First-principles data

Compound, Symmetry, Case, Theory, Density of states within about 0.4 eV of the Fermi energy [states/eV per atom]
D03 WTa3, Fm-3m, -, DFT-PBEsol, 1.042
YAg2Si2, No. 139, -, HISS, 0.178
TcBr3 (technetium(III) bromide), No. 59, -, DFT (r2SCAN), 0.860
δ-Sb2Te, -, "point defect Br_{Te} (3-fold site), 1/12 substitution", DFT (LDA), 0.325